Computed values

formula, symmetry, case, observed, theory, remark, result
Al2GaScN4, P4mm, -1% [100] uniaxial strain, -, DFT-PBEsol, -, atomic volume 9 A^3/atom
AlTa, R-3m, -, AlTa (phase not stated): formation enthalpy = -19.2 kcal/mol (298 K), DFT-PBE, -, formation energy -0.1 eV/atom
Al2ScYN4, Pmm2, -1.5% [100] uniaxial strain, -, DFT-PBEsol, -, longest N–X distance (X = first-shell neighbor) 2.326 angstrom; strain averaged over the two transverse directions 0.298 %
MoW3Se6Te2, Pmm2, -2% [001] uniaxial strain, -, PBE+D3(BJ), -, lattice constant a 3.348 angstrom; b-axis length 13.14 angstrom; unit-cell edge length c 5.654 angstrom; theoretical density 9.191 g/cm3; mean NN distance 2.554 angstrom; shortest bond length from W to its first coordination sphere 2.519 angstrom
Ga4TeSe3, P2/m, +1.5% biaxial strain parallel to (001), -, r2SCAN+D3(BJ), -, longest Te–X distance (X = first-shell neighbor) 2.650 angstrom; ε_⊥ (normal to the (001) plane) -0.763 %
3C-silicon carbide, -, +3% [110] uniaxial strain, "unstrained SiC (zincblende, F-43m): electron mass = 0.31 m_e", GLLB-SC, -, average electron effective mass 0.31 m_e
NbWS4, P-6m2, -, -, vdW-DF-cx, -, density of states within about 0.2 eV of the Fermi energy 0.431 states/eV per atom
H2O, P42nm, +2.4% uniaxial strain along [001], "unstrained H2O (ice, P63/mmc): optical gap = 7.4 eV (ultraviolet absorption edge)", DFT-HSE06, -, computed bandgap energy 7.6 eV
MoZrHf2N4, P4mm, -, -, PET-OMat-S (machine-learned potential), -, atomic volume 11 A^3/atom
InTlMg2H6, P4/mmm, +1.2% biaxial strain parallel to (100), -, HSE06@PBE, -, computed bandgap energy 0.6 eV
Ni3Pt3PdMn, P4mm, -, -, SevenNet-l3i5 (machine-learned potential), without LO-TO splitting, highest-frequency Γ mode without LO–TO splitting 270 cm-1
rock-salt LaAs, Fm-3m, -, -, RPBE, without LO-TO splitting, highest-frequency Γ mode without LO–TO splitting 114 cm-1
NiNaKF4, Fmm2, -, -, PBE+U, -, atomic volume 15 A^3/atom
cubic aluminum phosphide, -, -, -, DFT-PBEsol, -, average electron effective mass 0.32 m_e
SnBiPd5, R3m, -, -, DFT-PBE, -, atomic volume 19 A^3/atom
pyrochlore calcium pyroniobate, -, +1% biaxial strain parallel to (110), -, DFT-PBEsol, -, ΔE vs. the undeformed cell 2.375 meV/atom; avg. in-plane stress (+ = tension) 3.083 GPa